When the gas-phase dissociative ionization e⁻ + dmamp → (CH3)2NCH2C(CH3)2⁺ (rearranged) + O + 2 e⁻ (parent molecule: 1-dimethylamino-2-methyl-2-propoxyl radical) is calculated with B2GP-PLYP-D3(BJ)//ωB97X-D3(BJ) (remark: not checked against measurements), the thermodynamic threshold energy at 0 K is 9.16 eV.
When neutral aqueous hydrolysis of B(OH)2–NHSiH3 (a cluster mimicking SiBN) at the B–N bond (extra explicit H2O: 3, medium: pure water, mechanism: associative) is calculated with LC-ωPBE-D3(BJ)/SMD//B3LYP-D4 (remark: this method missed its lab check), the G(reactant complex) − G(separated reactants) at 25 °C is 16.8 kJ/mol, the Gibbs energy change from the separated reactants to the first intermediate (adduct) at 25 °C is 64.0 kJ/mol, the Gibbs free energy change from the isolated reactants to the second transition state (involving 3 H transfers) at 25 °C is 76.7 kJ/mol, the G(INT2, adduct) − G(separated reactants) at 25 °C is 17.4 kJ/mol, the ΔG(separated reactants → B-N cleavage TS3) at 25 °C is 31.3 kJ/mol and the relative Gibbs energy of the post-reaction complex (25 °C, separated reactants as zero) is -2.4 kJ/mol.
We ran rev-vdW-DF2 on atomic H coadsorbed with 4.0 preadsorbed CHC per nm² on Rh(111) (slab area 1.01 × 10⁻¹⁴ cm² per cell) (remark: this method missed its lab check on clean surfaces; the surface itself rearranges) and found that its ΔE_form, H2(g) reference is -0.54 eV and its ΔΔE_ads vs. clean surface (positive = weaker binding) is -0.02 eV.
When perovskite SrTiO3 with 1 N and 1 F both substituting for O per 8 formula units (lowest-energy config. found, stress = 0, SG P1, pseudocubic a ≤ b ≤ c, single domain, 0 K, const. strain) is calculated with DFT-PBEsol (remark: the same calculation in r2SCAN+rVV10 missed its lab check; functionals disagree on how polar it is; the cell is polar, so this may be a frozen ferroelectric's response; its symmetry isn't settled; omits the quantum motion that keeps real SrTiO3 non-polar), the large-signal ε_r (E ∥ a, ±1 MV/cm) is 196, the electric-field-induced polarisation at 1 MV/cm along the stiffer of the ±a directions is 17.16 μC/cm2, the capacitive energy density at an a-axis electric field of 1 MV/cm with the stiffer polarity is 4.99 J/cm³, the induced polarization P_ind (1 MV/cm, E ∥ a, softer sense) is 17.29 μC/cm2 and the dielectric energy density under 1 MV/cm applied in the more polarizable sense along a is 5.82 J/cm³.